Computed values

## clean TiN(100), surface Ti atom (bonded to 5 N, and to N of the adsorbate; level with the adsorbate-free surface's top heavy atom; one of 2 alike) beside the adsorbed product of the step SiH(NMe2)3 → SiH(NMe2)2* + NMe2*, coverage = 0.86/nm2
r2SCAN ΔSCF on r2SCAN+rVV10 geometries results
remark: its lab check passed, but had no case like this; the program warned about the relaxation's electronic state; its calibration, in a metal, may not carry over; the product may have lower forms
Ti 2p3/2 core-level binding energy (CLBE, Fermi-level reference, aligned to one measured peak): 454.99 eV

## hydroxylated anatase TiO2(001), with 4.7 terminal OH per nm², surface Ti atom (bonded to 5 O, and to O of the adsorbate; 1.5 Å below the adsorbate-free surface's top heavy atom) beside the adsorbed product of the step O-Ti(OtBu)3* + H2O → O-Ti(OH)(OtBu)2* + tBuOH (earlier: Ti(OtBu)4 binds at O-H and loses OtBu as tBuOH), coverage 0.78 per nm²
PBEsol ΔSCF on r2SCAN+rVV10 geometries results
remark: its lab check passed, but had no case like this; the real surface's full reconstruction is left out; its calibration, in a metal, may not carry over; the product may have lower forms; less sure for a transition metal in a compound
Ti 2p3/2 BE (vs. E_vac of the adsorbate-free surface, one-point calibration to experiment): 462.94 eV